First-principles data

Compound & Space group & System & Functional & Result \\
\hline
HfTaC₂ & R-3m, rhombohedral & neutral Hf-site vacancy, supercell of 28 atoms & GGA-PBEsol & DOS near E_F (about ±0.4 eV) 0.214 states/eV per atom \\
ScHfZr2N & P2/m & Bi substituting for Sc, 1 in 6 & mBEEF & DOS near E_F (about ±0.4 eV) 0.857 states/eV per atom \\
Hf5CuSb3 & P63/mcm & - & HISS & DOS near E_F (about ±0.4 eV) 0.407 states/eV per atom \\
ScZrP₂ & P4/mmm, tetragonal & substitutional Sb impurity at the P site (next to 2 Sc and 4 Zr), 1 in every 16 substituted & GGA-PBEsol & DOS near E_F (about ±0.4 eV) 0.338 states/eV per atom \\
Ba2MgPtO6 & Fm-3m & - & GGA-PBEsol & DOS near E_F (about ±0.4 eV) 0.622 states/eV per atom \\
Ca6Ta6W2N15Cl & R3m & - & HISS & DOS near E_F (about ±0.4 eV) 0.292 states/eV per atom \\
CaTi₂O₄ & Cmcm, orthorhombic & substitutional Ba impurity at the Ti site, 1 in every 12 substituted & GGA-PBEsol & DOS near E_F (about ±0.4 eV) 0.398 states/eV per atom \\
MnFe₂Si & Fm-3m, cubic & - & r²SCAN & DOS near E_F (about ±0.4 eV) 0.732 states/eV per atom; near-E_F spin polarization 93.40 %; largest local spin magnetic moment μ_spin 2.841 μ_B \\
Hf₂Ti₅N₇ & R-3m, rhombohedral & - & GGA-PBEsol & DOS near E_F (about ±0.4 eV) 0.383 states/eV per atom \\
YNi4In & F-43m & neutral N interstitial, 24-atom cell & r2SCAN+SOC & DOS near E_F (about ±0.4 eV) 0.730 states/eV per atom \\
Zr₄InN₃ & P6₃/mmc, hexagonal & substitutional O impurity at the N site (site 2 of 2), 1 in every 18 substituted & HSE & DOS near E_F (about ±0.4 eV) 0.252 states/eV per atom \\
C54 titanium disilicide & - & - & r2SCAN+SOC & DOS near E_F (about ±0.4 eV) 0.345 states/eV per atom \\
HfNb₃WC₅ & R3m, rhombohedral & - & OFR2 & DOS near E_F (about ±0.4 eV) 0.334 states/eV per atom \\
TiCu9In2 & C2/m & neutral Cu-on-In antisite, 36-atom cell & r2SCAN+rVV10 & DOS near E_F (about ±0.4 eV) 0.506 states/eV per atom \\
Pb₂TiNbO₆ & P4/mmm, tetragonal & substitutional Hf impurity at the Ti site, 1 in every 4 substituted & HSE & DOS near E_F (about ±0.4 eV) 0.247 states/eV per atom \\
Ba6AgN & R-3 & neutral C interstitial, 32-atom cell & r²SCAN & DOS near E_F (about ±0.4 eV) 1.060 states/eV per atom \\